We ran r²SCAN with spin-orbit coupling on ordered GaTe0.25Se0.75 in P6_3mc and found that its overall share of the conduction edge's spins on one axis in r2SCAN is 50 % and its valley splitting of the valence edge in r2SCAN is 0.000 meV.